GFN1-xTB (tight binding) run on ordered Sn0.125Si0.875 (P-43m, no. 215), under biaxial strain of +0.5% in the (001) plane finished: elastic strain energy = 0.425 meV atom⁻¹, avg. in-plane stress (+ = tension) = 0.587 GPa
PBE run on CaAl2Si2-type BaMg2As2 finished: Voigt–Reuss–Hill shear modulus = 33.01 GPa, E_VRH = 79.62 GPa, elastic stiffness coefficient c11 = 86.69 GPa, elastic stiffness coefficient c12 = 24.24 GPa, elastic stiffness coefficient c13 = 24.09 GPa